{"formula": "B2 MnPd", "sg": "Pm-3m", "case": "-1.2% biaxial strain in the (001) plane", "experiment": "unstrained MnPd (P4/mmm): ordered moment 4.4 μB (for Mn, neutron diffraction)", "xc": "DFT-HSE06", "remark": "not the ground state", "near-Fermi-level density of states (DOS, window half-width ≈ 0.2 eV) [states/eV per atom]": 0.309, "spin polarisation near the Fermi level [%]": -11.04, "maximum local spin moment [μ_B]": 4.486, "average in-plane stress (tensile positive) [GPa]": 1.779}